DFT results

gas-phase reaction SbH2(OEt) → SbH3 + MeCHO
functional: ωB97M-V//PBE0-D3(BJ)
remark: not checked against measurements
one-step enthalpy of the transition state relative to the reactants at 298 K: 225.4 kJ/mol
ΔG‡ (298 K, 1 bar), one step: 226 kJ/mol
ΔG‡ (500 K, 1 bar), one step: 225 kJ/mol
ΔG‡ (700 K, 1 bar), one step: 225 kJ/mol

HF-adsorbed rutile TiO2(110) (surface density 5.2 HF nm⁻², no preadsorbed species), 1.15 nm² surface cell
functional: r2SCAN+rVV10
remark: a rebuilt layer, which a real surface needn't reach; from a provisional projection; sensitive to the slab's thickness
F-Ti ICOHP (avg.), added F attached to 2 Ti: -3.24 eV
mean ICOBI per F–Ti bond, added F with 2 Ti neighbors: 0.38